Computed values

Within transition-state theory on r²SCAN+rVV10, the reaction [C5H7O2]* + Zr(NMe2)4 → NMe2* + [C5H7O2]Zr(NMe2)3* (Zr(NMe2)4 = tetrakis(dimethylamido)zirconium) at a full inhibitor layer of acetylacetone (enol) (bound by Hacac → C5H7O2* + ½ H2; 3.4 per nm²), less one molecule per cell, on clean TiN(100) (1.78 nm² cell, gas at 10 Pa) (remark: not checked against measurements; from a constrained structure, not a true saddle; other bonds change too; the top may be a constrained point on the way into the layer; with estimated vibrations) is found to have a log10 of the back-reaction rate constant in s⁻¹ at 250 °C of -0.5.
Within transition-state theory on rev-vdW-DF2//r²SCAN+rVV10, the reaction HfCl4 → HfCl4 (which only trades Cl with the surface, and is left with no bond to it) on Cu(100) with 0.5 ML Cl in fourfold hollows, c(2×2) (1.01 nm² cell, gas at 10 Pa) (remark: this method missed its lab check on sticking probabilities; a product has no bond to the surface, and might desorb) is found to have a log10 of the back-reaction rate constant in s⁻¹ at 250 °C of 0.8.
Within transition-state theory on r²SCAN+rVV10, the reaction TiBr4 → TiBr4* (between the inhibitors) at a full inhibitor layer of (dimethylamino)trimethylsilane (bound by SiMe3(NMe2) → SiC5H14N* + ½ H2; 1.9 per nm²) on bare ruthenium(0001) (1.57 nm² cell, gas at 10 Pa) (remark: not checked against measurements; from a constrained structure, not a true saddle; other bonds change too; the inhibitors move aside, over an unknown barrier; the top may be a constrained point on the way into the layer; with estimated vibrations) is found to have a log10 of the back-reaction rate constant in s⁻¹ at 400 °C of -0.6.
The reaction C2H5S* → C2H5* + S* at a full inhibitor layer of diethyl disulfide (bound by Et2S2 → 2 C2H5S*; 2.6 per nm²) on bare molybdenum(110) (1.54 nm² cell) was studied in transition-state theory on rev-vdW-DF2//r²SCAN+rVV10 (remark: r2SCAN+rVV10 missed its lab check on layers' densities and losses; the products may lie far above their lowest places; with estimated vibrations), where its log10 of the back-reaction rate constant in s⁻¹ at 250 °C equals 2.7.
Within transition-state theory on r²SCAN+rVV10, the reaction C9H13O3Si* + H2O → SiPh(OMe)3 + OH* at a full inhibitor layer of trimethoxy(phenyl)silane (bound by SiPh(OMe)3 → SiC9H13O3* + ½ H2; 1.3 per nm²) on bare tungsten(110) (1.48 nm² cell, gas at 10 Pa) (remark: this method missed its lab check on layers' densities and losses; a higher saddle may lie on the way; crowded by its periodic images; some of the layer's molecules broke further as it was packed) is found to have a log10 of the back-reaction rate constant in s⁻¹ at 250 °C of -0.5 and a log10 of the reaction probability at 250 °C of -16.1.
Within transition-state theory on ωB97M-V//r²SCAN+rVV10, the reaction Hf(NEtMe)4 → HfC12H32N4(H)* (in which the surface's O-H bond parts, with what it took from the surface in brackets; Hf(NEtMe)4 = tetrakis(ethylmethylamido)hafnium) at a full inhibitor layer of butylphosphonic acid (bound by BuPO3H2 + OH* → PC4H10O3* + H2O; 3.3 per nm²), less one molecule per cell, on non-crystalline HfO2 with 6.7 surface OH groups per square nanometer (1.19 nm² cell, gas at 10 Pa) (remark: not checked against measurements; from a constrained structure, not a true saddle; one patch of a glass that a learned potential made; with estimated vibrations) is found to have a log10 of the back-reaction rate constant in s⁻¹ at 250 °C of 5.9.